First-principles data

r2SCAN+rVV10 on rescaled r2SCAN geometries predicts that S migration by the interstitial mechanism in Ta (P42/mnm) (remark: not checked against measurements) has a migration energy Em along [001] excluding zero-point energy of 1.07 eV and an Em along [001] (incl. r2SCAN ZPE) of 1.05 eV.